formula  space group  theory  ρλ product along the least favorable axis [×10⁻¹⁶ Ω m²]  spin polarisation of the current [%]
Cs2Na(CO3)2  #166  r2SCAN  432  -100